First-principles data

Calculations on an O vacancy near the interface of SiO2 on Si(001) (model 2) (0.2 Å into the amorphous SiO2 from interface 1) with TASK (remark: one site in one model; shallow levels aren't counted) yield an equilibrium charge state for any Fermi level position in the Si gap of 0.00 e.